Computed values

pristine (111) facet of Al, ordered monolayer of the carboxylic acid C12H22O2 (R-COOH → RCOO* + ½ H2, R = undec-10-enyl), 3.63 molecules per nm², 1 per cell; optB88-vdW on rev-vdW-DF2 geometries (remark: not checked against measurements; noisy by about 0.05 eV); surface work function prior to functionalisation 4.23 eV
pristine (111) facet of Ir, ordered monolayer of the phosphonic acid C7H9O3P (R-PO(OH)2 → RPO3H* + ½ H2, R = benzyl), 3.93 molecules per nm², 2 per cell; rev-vdW-DF2 (remark: not checked against measurements); surface work function prior to functionalisation 5.79 eV
bare RuO2(110), ordered monolayer of the sulfonic acid C4H10O3S (R-SO3H → RSO3* + H*, R = butyl, H* on a surface anion), 5.1 molecules per nm², 2 per cell; r²SCAN+rVV10 on rev-vdW-DF2 geometries (remark: not checked against measurements; r2SCAN+rVV10's magnetism here may be an artefact); surface work function prior to functionalisation 5.61 eV